Q: What does r²SCAN give for triclinic O7 Pt1 Rb4 Si2 (P-1)?
A: The bulk over shear modulus is 2.25, the longitudinal sound speed is 3.67 km/s, the transverse sound speed is 1.94 km/s, the mean sound speed is 2.17 km/s, the Debye temperature is 242 K and the minimum lattice thermal conductivity is 0.59 W/(m K).

Q: What does r²SCAN give for GdTl (P4/mmm)?
A: The absorption of a small sphere in water (400 to 700 nm) is 15 μm²/μm³ and the absorption of a small sphere in water (700 to 1350 nm) is 6.5 μm²/μm³.

Task: estimate the r²SCAN result for Hf2SnC (R3m).
Answer: elastic constant (C11) 273 GPa, elastic constant (C12) 64.0 GPa, elastic constant (C13) 91.3 GPa, elastic constant (C33) 276 GPa, elastic constant (C44) 95.9 GPa and elastic constant (C14) -9.2 GPa

Task: estimate the r²SCAN+rVV10 shifted to the HSE06 gap result for triclinic C18H18BNO (P-1).
Answer: refractive index at 589 nm (at 32° from b) 1.75, refractive index at 589 nm (at 16° from a) 1.81 and refractive index at 589 nm (at 15° from c) 2.01